Relaxed structures from a DFT study of interstitial F at the As core of the 90° Shockley partial in GaAs (F-43m)

They can include metastable forms and reference structures, such as a clean host or a free molecule. Learned potentials proposed many of the starting structures, and made any amorphous part.

The defect in the dipole's cell (As288FGa288, charge -1), relaxed in r2SCAN:
577
Lattice="19.6274 -19.6999 0.0151 21.968 19.6999 -0.0305 0 0 16.0337" pbc="T T T"
As 20.428 -16.826 0.012
Ga 22.719 -15.997 0.01
As 15.679 -13.532 0.013
As 22.623 -13.54 0.007
Ga 18 -12.71 0.013
As 10.981 -10.25 0.024
As 17.971 -10.25 0.009
Ga 20.291 -9.434 0.006
As 20.328 -6.975 0.006
As 27.205 -6.989 -0.003
Ga 22.647 -6.152 0.002
Ga 29.512 -6.199 0.016
Ga 8.595 -6.113 0.018
Ga 15.705 -6.139 0
As 8.502 -3.657 0.017
As 22.771 -3.692 0.002
As 29.568 -3.742 0.012
Ga 3.807 -2.864 0.015
Ga 18.192 -2.87 0
Ga 25.094 -2.863 -0.001
As 18.529 -0.426 -0.002
Ga 1.101 0.414 0.023
As 35.443 2.823 0.007
As 21.142 2.87 -0.004
Ga 16.642 3.746 -0.002
Ga 23.474 3.708 -0.003
Ga 37.751 3.708 -0.009
As 30.603 6.101 0.04
As 16.711 6.18 0.001
As 23.583 6.164 -0.001
Ga 19.004 6.99 -0.004
Ga 25.913 6.978 0.006
Ga 32.939 6.958 0.006
As 19.023 9.435 -0.001
As 25.947 9.44 0
Ga 14.442 10.166 -0.002
Ga 21.319 10.266 -0.008
Ga 28.273 10.264 0.013
As 14.43 12.589 0.015
As 21.279 12.72 -0.012
As 28.246 12.728 -0.005
Ga 23.58 13.545 -0.013
As 23.471 16 -0.022
As 3.444 -0.414 0.079
Ga 7.906 0.398 0.057
Ga 30.595 3.61 0.106
Ga 31.891 -3.037 0.212
Ga 13.885 0.617 0.269
As 32.426 -0.639 0.779
Ga 11.642 0.608 1.301
As 34.754 -0.637 1.708
Ga 12.179 -6.047 1.943
As 12.241 -3.566 1.851
Ga 24.315 0.426 1.93
As 10.969 2.93 1.893
Ga 8.7 7.005 1.942
As 16.977 -16.82 2.015
Ga 19.281 -15.987 2.017
As 19.169 -13.534 2.013
As 26.042 -13.509 1.987
Ga 14.47 -12.745 2.019
Ga 21.475 -12.715 2.009
As 14.467 -10.261 2.011
As 21.442 -10.26 2.007
As 28.3 -10.267 1.984
Ga 30.607 -9.517 1.996
Ga 9.818 -9.385 2.032
Ga 16.802 -9.433 2.015
Ga 23.745 -9.431 2.006
As 30.601 -7.098 2.001
As 16.842 -6.964 2.019
As 23.776 -6.98 2.004
As 9.829 -6.893 2.017
Ga 32.909 -6.39 2.045
Ga 19.18 -6.153 2.011
Ga 26.082 -6.17 2.001
As 5.023 -3.668 2.027
As 19.307 -3.693 2.016
As 26.181 -3.715 2.002
Ga 35.071 -3.069 1.992
Ga 21.645 -2.859 2.001
Ga 28.491 -2.934 2.029
Ga 14.685 -2.809 1.978
As 28.795 -0.476 1.971
As 21.962 -0.41 1.982
Ga 17.5 0.408 2.03
Ga 39.26 0.423 1.977
As 4.234 2.871 1.999
As 17.717 2.865 2.002
As 24.638 2.873 1.99
Ga 34.151 3.568 2.02
Ga 20.02 3.697 2.003
Ga 27.015 3.672 2.007
Ga 6.489 3.751 1.96
Ga 13.211 3.818 1.966
As 27.089 6.143 2.004
As 34.102 6.073 1.999
As 13.27 6.236 1.998
As 20.128 6.152 2.001
Ga 29.439 6.947 2.047
Ga 15.576 6.978 2.006
Ga 22.436 6.988 2.003
As 15.582 9.411 2.018
As 22.472 9.446 2
As 29.464 9.435 2.017
Ga 17.868 10.241 2.003
Ga 24.786 10.274 2.002
As 17.828 12.687 2.002
As 24.76 12.734 1.995
Ga 20.111 13.525 1.992
Ga 27.077 13.572 2.002
As 20 15.977 1.982
Ga 22.278 16.816 1.981
As 21.951 19.273 1.986
Ga 7.344 -2.79 2.064
As 15.209 -0.399 2.059
Ga 4.645 0.423 2.066
As 32.868 -4.011 2.161
As 7.029 -0.337 2.202
As 31.715 2.755 2.157
Ga 31.041 0.37 2.569
As 11.754 -0.361 3.631
F 33.161 -1.593 3.788
Ga 11.192 -2.749 3.912
As 38.062 -0.43 3.921
Ga 27.618 0.412 3.909
Ga 35.651 0.377 3.863
Ga 9.857 3.801 3.922
As 9.846 6.231 3.939
As 20.438 -16.823 4.019
Ga 22.729 -15.993 4.021
As 15.674 -13.547 4.017
As 22.621 -13.541 4.014
Ga 17.996 -12.721 4.015
Ga 24.912 -12.715 4.006
As 10.983 -10.257 4.028
As 17.972 -10.26 4.013
As 24.874 -10.267 4.006
Ga 27.171 -9.461 3.994
Ga 13.306 -9.384 4.006
Ga 20.292 -9.442 4.01
As 20.33 -6.985 4.009
As 27.185 -7.025 4
As 13.325 -6.895 3.983
Ga 29.491 -6.267 3.998
Ga 22.644 -6.154 4.005
Ga 15.682 -6.108 4.02
Ga 8.673 -5.998 4.028
As 29.573 -3.85 3.991
As 36.219 -3.763 4.026
As 22.763 -3.699 4.002
As 15.779 -3.642 4.029
As 8.699 -3.49 4.031
Ga 3.781 -2.876 4.019
Ga 18.163 -2.85 4.017
Ga 25.079 -2.877 3.998
As 3.44 -0.422 4.018
As 25.324 -0.421 3.969
Ga 1.121 0.42 3.996
Ga 14.052 0.395 4.045
Ga 20.869 0.419 4.023
As 28.154 2.833 4.033
As 35.41 2.839 4.002
As 14.285 2.868 3.954
As 21.156 2.87 4.003
As 7.572 2.998 3.989
Ga 16.581 3.679 4
Ga 23.489 3.702 3.998
Ga 37.741 3.69 3.981
As 16.683 6.133 4.009
As 23.597 6.165 4.001
Ga 32.943 6.949 4.011
Ga 12.137 7.017 4
Ga 18.981 6.96 4.004
Ga 25.928 6.99 4.005
As 12.129 9.441 4.004
As 19.01 9.412 4.003
As 25.97 9.461 4.002
Ga 14.442 10.189 4.034
Ga 21.306 10.252 4.003
Ga 28.301 10.305 4.012
As 21.269 12.707 3.997
As 28.306 12.789 4
Ga 16.678 13.49 4.012
Ga 23.569 13.534 3.996
As 23.453 15.987 3.986
Ga 18.834 16.819 3.976
As 18.521 -0.408 4.074
Ga 30.585 3.613 4.149
As 30.598 6.102 4.078
As 14.419 12.611 4.057
Ga 31.864 -2.953 4.181
Ga 8.068 0.609 4.289
As 31.002 -0.624 4.913
Ga 10.307 0.599 5.325
As 28.739 -0.572 5.831
Ga 39.242 0.415 5.928
As 10.94 2.922 5.904
As 16.955 -16.826 6.019
Ga 19.266 -15.998 6.021
As 19.16 -13.541 6.023
As 26.045 -13.502 6.023
Ga 14.511 -12.695 6.02
Ga 21.469 -12.723 6.02
As 21.434 -10.267 6.017
As 28.311 -10.256 5.997
As 14.488 -10.228 6.007
Ga 30.611 -9.473 6.02
Ga 9.819 -9.389 6.032
Ga 16.819 -9.421 6.015
Ga 23.736 -9.441 6.007
As 16.857 -6.962 6.009
As 23.761 -6.993 6.01
As 30.605 -7.044 6.024
As 9.829 -6.898 6.029
Ga 19.191 -6.152 6.012
Ga 26.067 -6.198 6.002
Ga 12.176 -6.05 6.008
As 26.148 -3.755 6.003
As 4.999 -3.698 6.015
As 19.319 -3.698 6.008
As 12.229 -3.563 6.005
Ga 28.447 -3.003 5.958
Ga 21.655 -2.865 6.008
Ga 35.066 -2.919 6.014
Ga 7.305 -2.809 6.014
As 34.761 -0.458 5.95
As 21.981 -0.418 6.019
Ga 24.298 0.437 6.002
As 4.232 2.878 6.013
As 17.697 2.861 6.01
As 24.622 2.883 6.011
Ga 13.231 3.712 5.968
Ga 20.014 3.685 6.004
Ga 26.98 3.701 6.008
Ga 34.243 3.7 6.043
Ga 6.497 3.757 6.018
As 20.124 6.145 6.007
As 13.257 6.16 5.987
As 27.078 6.164 6.018
As 34.16 6.163 6.014
Ga 8.709 7.005 5.959
Ga 15.556 6.953 6.014
Ga 22.435 6.976 6.005
As 15.577 9.392 6.033
As 22.469 9.434 6.004
As 29.457 9.455 6.025
Ga 17.867 10.222 6.007
Ga 24.783 10.259 6.005
As 17.835 12.667 6.001
As 24.75 12.718 5.998
Ga 20.11 13.531 5.998
Ga 27.065 13.549 5.998
As 20 15.988 5.984
Ga 22.281 16.826 5.988
As 21.971 19.286 5.967
Ga 32.902 -6.285 6.074
Ga 14.641 -2.781 6.056
As 6.748 -0.4 6.094
Ga 4.467 0.414 6.055
Ga 17.323 0.417 6.071
Ga 29.423 6.977 6.053
As 32.874 -3.861 6.177
As 14.929 -0.331 6.196
As 31.918 2.853 6.175
Ga 32.516 0.457 6.466
As 10.198 -0.387 7.635
Ga 10.815 -2.773 7.912
Ga 27.844 0.438 7.931
Ga 35.925 0.4 7.88
Ga 9.873 3.772 7.923
As 20.429 -16.825 8.028
Ga 22.72 -15.996 8.027
As 15.681 -13.527 8.029
As 22.624 -13.538 8.023
Ga 18.002 -12.708 8.029
Ga 24.907 -12.677 8.015
As 10.981 -10.247 8.041
As 17.972 -10.247 8.025
As 24.882 -10.233 8.014
Ga 13.315 -9.413 8.016
Ga 20.292 -9.433 8.022
Ga 27.187 -9.431 8.001
As 20.328 -6.975 8.021
As 27.208 -6.983 8.01
As 13.356 -6.94 7.991
Ga 22.647 -6.151 8.016
Ga 29.513 -6.185 8.022
Ga 8.596 -6.113 8.035
Ga 15.705 -6.139 8.017
As 36.229 -3.788 7.995
As 8.503 -3.657 8.033
As 15.832 -3.683 8.011
As 22.77 -3.692 8.015
As 29.565 -3.726 8.017
Ga 3.808 -2.864 8.03
Ga 18.192 -2.871 8.016
Ga 25.093 -2.864 8.002
As 18.531 -0.427 8.016
As 25.473 -0.416 7.961
As 38.223 -0.434 7.97
Ga 1.102 0.415 8.039
Ga 20.85 0.42 8.002
As 35.446 2.837 8.032
As 7.629 2.881 7.997
As 21.143 2.869 8.013
As 28.178 2.872 8.001
As 14.36 2.998 8.005
Ga 16.643 3.746 8.015
Ga 23.475 3.707 8.014
Ga 37.755 3.714 8.009
As 9.841 6.206 7.958
As 16.713 6.18 8.018
As 23.584 6.162 8.015
Ga 12.139 6.983 7.987
Ga 19.006 6.989 8.012
Ga 25.914 6.979 8.023
Ga 32.939 6.963 8.02
As 12.134 9.414 7.995
As 19.025 9.435 8.014
As 25.948 9.44 8.016
Ga 14.432 10.205 8.034
Ga 21.32 10.265 8.008
Ga 28.273 10.264 8.03
As 21.279 12.72 8.002
As 28.247 12.728 8.011
Ga 16.687 13.472 7.999
Ga 23.581 13.545 8.003
As 23.471 16 7.993
Ga 18.847 16.8 7.996
As 3.445 -0.414 8.095
Ga 7.908 0.399 8.073
Ga 30.586 3.631 8.116
As 30.599 6.116 8.057
As 14.407 12.641 8.068
Ga 31.879 -3.005 8.222
Ga 13.887 0.616 8.285
As 32.434 -0.613 8.754
Ga 11.643 0.609 9.317
As 34.73 -0.613 9.762
As 12.241 -3.566 9.868
As 10.969 2.931 9.909
As 16.981 -16.816 10.032
Ga 19.284 -15.985 10.034
As 19.17 -13.532 10.03
As 26.047 -13.505 10.003
Ga 14.471 -12.743 10.035
Ga 21.476 -12.714 10.026
As 14.467 -10.259 10.028
As 21.442 -10.259 10.023
As 28.308 -10.256 10.001
Ga 30.618 -9.502 10.01
Ga 9.818 -9.384 10.049
Ga 16.802 -9.432 10.031
Ga 23.744 -9.431 10.021
As 30.607 -7.075 10.014
As 16.842 -6.964 10.035
As 23.773 -6.979 10.02
As 9.829 -6.893 10.035
Ga 19.18 -6.153 10.027
Ga 26.08 -6.171 10.013
Ga 12.179 -6.047 9.96
As 5.025 -3.667 10.042
As 19.308 -3.693 10.033
As 26.169 -3.715 10.013
Ga 35.11 -3.035 10.017
Ga 21.646 -2.86 10.017
Ga 28.474 -2.927 10.022
Ga 14.685 -2.809 9.995
As 28.784 -0.467 9.974
As 21.957 -0.41 10.009
Ga 17.5 0.405 10.047
Ga 24.306 0.427 9.962
Ga 39.267 0.429 9.991
As 4.237 2.873 10.015
As 17.719 2.861 10.017
As 24.635 2.875 10.011
Ga 34.153 3.578 10.033
Ga 20.021 3.695 10.02
Ga 27.008 3.681 10.027
Ga 6.491 3.755 9.976
Ga 13.212 3.819 9.982
As 27.086 6.149 10.027
As 34.099 6.08 10.017
As 13.27 6.238 10.013
As 20.131 6.15 10.016
Ga 8.705 7.013 9.958
Ga 15.576 6.98 10.021
Ga 22.438 6.987 10.019
As 15.584 9.415 10.032
As 22.474 9.445 10.015
As 29.463 9.438 10.036
Ga 17.872 10.24 10.018
Ga 24.788 10.273 10.019
As 17.833 12.686 10.014
As 24.762 12.734 10.01
Ga 20.116 13.524 10.008
Ga 27.079 13.572 10.018
As 20.007 15.977 9.998
Ga 22.285 16.817 9.997
As 21.956 19.274 10.004
Ga 32.895 -6.299 10.114
Ga 7.345 -2.789 10.08
As 15.209 -0.4 10.076
Ga 4.648 0.424 10.081
Ga 29.436 6.951 10.067
As 32.856 -3.868 10.245
As 7.031 -0.336 10.218
As 31.706 2.775 10.167
Ga 31.035 0.393 10.483
As 11.752 -0.361 11.647
Ga 11.191 -2.749 11.929
As 38.07 -0.429 11.935
Ga 27.646 0.403 11.932
Ga 35.676 0.408 11.896
Ga 9.857 3.802 11.939
As 20.439 -16.823 12.036
Ga 22.731 -15.994 12.038
As 15.675 -13.543 12.034
As 22.619 -13.543 12.031
Ga 17.998 -12.719 12.032
Ga 24.911 -12.721 12.023
As 10.981 -10.258 12.047
As 17.972 -10.259 12.03
As 24.868 -10.274 12.023
Ga 27.164 -9.476 12.011
Ga 13.305 -9.386 12.024
Ga 20.292 -9.441 12.027
As 20.33 -6.984 12.026
As 27.162 -7.042 12.018
As 13.325 -6.897 12.001
Ga 29.472 -6.329 12.021
Ga 22.644 -6.154 12.022
Ga 15.682 -6.109 12.038
Ga 8.673 -5.998 12.045
As 29.46 -3.914 12.013
As 36.239 -3.771 12.041
As 22.762 -3.698 12.019
As 15.78 -3.643 12.047
As 8.699 -3.49 12.048
Ga 3.786 -2.876 12.035
Ga 18.163 -2.851 12.035
Ga 25.078 -2.875 12.015
As 3.445 -0.421 12.033
As 25.343 -0.42 11.995
Ga 1.128 0.421 12.011
Ga 20.865 0.419 12.045
As 14.284 2.867 11.97
As 21.155 2.871 12.022
As 35.412 2.855 12.02
As 7.573 2.999 12.005
Ga 16.582 3.674 12.013
Ga 23.487 3.704 12.018
Ga 37.749 3.697 11.998
As 16.686 6.126 12.018
As 9.847 6.233 11.955
As 23.596 6.166 12.02
Ga 32.939 6.948 12.031
Ga 12.137 7.017 12.015
Ga 18.983 6.957 12.018
Ga 25.926 6.994 12.026
As 12.13 9.444 12.019
As 19.015 9.409 12.015
As 25.969 9.463 12.021
Ga 14.441 10.191 12.043
Ga 21.31 10.25 12.018
Ga 28.301 10.306 12.032
As 21.275 12.705 12.011
As 28.306 12.79 12.018
Ga 16.69 13.48 12.026
Ga 23.574 13.533 12.011
As 23.459 15.987 12.001
Ga 18.851 16.818 11.994
As 18.518 -0.408 12.095
Ga 14.051 0.395 12.062
As 28.148 2.83 12.051
As 30.596 6.098 12.098
As 14.425 12.619 12.076
Ga 31.673 -3.043 12.25
Ga 30.572 3.607 12.166
Ga 8.068 0.609 12.305
As 31.151 -0.639 12.803
Ga 10.306 0.599 13.342
As 28.847 -0.624 13.793
As 34.763 -0.488 13.94
Ga 39.252 0.417 13.944
As 10.939 2.921 13.92
As 16.957 -16.826 14.035
Ga 19.269 -15.998 14.038
As 19.16 -13.541 14.039
As 26.044 -13.504 14.04
Ga 14.506 -12.704 14.039
Ga 21.468 -12.724 14.037
As 21.432 -10.268 14.034
As 28.31 -10.26 14.015
As 14.485 -10.235 14.024
Ga 30.613 -9.483 14.041
Ga 16.817 -9.424 14.033
Ga 23.734 -9.444 14.025
As 30.605 -7.054 14.048
As 16.856 -6.964 14.027
As 23.758 -6.994 14.028
As 9.828 -6.899 14.047
Ga 19.191 -6.153 14.03
Ga 26.064 -6.203 14.026
Ga 12.175 -6.05 14.025
As 26.129 -3.757 14.027
As 4.999 -3.697 14.032
As 19.32 -3.698 14.026
As 12.228 -3.564 14.022
Ga 28.43 -3.032 14.007
Ga 35.085 -2.952 14.032
Ga 21.657 -2.865 14.028
Ga 7.305 -2.809 14.031
As 21.987 -0.418 14.037
Ga 24.308 0.436 14.021
As 4.232 2.877 14.031
As 17.695 2.861 14.027
As 24.622 2.883 14.03
Ga 13.23 3.71 13.984
Ga 20.012 3.686 14.022
Ga 26.98 3.698 14.029
Ga 6.497 3.756 14.035
As 20.123 6.146 14.024
As 13.257 6.158 14.002
As 27.078 6.161 14.036
As 34.151 6.151 14.032
Ga 15.56 6.94 14.021
Ga 8.709 7.002 13.977
Ga 22.434 6.977 14.023
As 15.585 9.375 14.031
As 22.469 9.435 14.022
As 29.457 9.451 14.043
Ga 17.873 10.214 14.019
Ga 24.783 10.261 14.024
As 17.846 12.658 14.014
As 24.75 12.719 14.016
Ga 20.119 13.527 14.011
Ga 27.066 13.549 14.015
As 20.012 15.985 13.999
Ga 22.29 16.826 14.003
As 21.978 19.285 13.98
Ga 9.818 -9.39 14.05
Ga 32.903 -6.295 14.091
Ga 14.64 -2.781 14.073
As 6.748 -0.4 14.111
Ga 4.468 0.414 14.073
Ga 17.319 0.417 14.088
Ga 34.23 3.685 14.064
Ga 29.423 6.972 14.075
As 32.87 -3.861 14.172
As 14.926 -0.332 14.213
As 31.907 2.81 14.186
Ga 32.534 0.416 14.527
As 10.197 -0.387 15.652
Ga 10.814 -2.773 15.929
Ga 27.908 0.415 15.939
Ga 35.929 0.383 15.883
Ga 9.871 3.769 15.94
Ga 24.905 -12.679 16.032
As 24.879 -10.236 16.031
Ga 13.314 -9.415 16.033
Ga 27.184 -9.436 16.019
As 13.355 -6.942 16.008
As 36.238 -3.802 16.013
As 15.832 -3.684 16.028
As 25.508 -0.42 15.962
As 38.229 -0.439 15.977
Ga 20.848 0.421 16.016
As 7.628 2.878 16.015
As 28.189 2.857 16.01
As 14.358 2.998 16.022
As 9.839 6.201 15.975
Ga 12.137 6.976 16.005
As 12.133 9.404 16.015
Ga 16.696 13.46 16.008
Ga 18.851 16.794 16.003
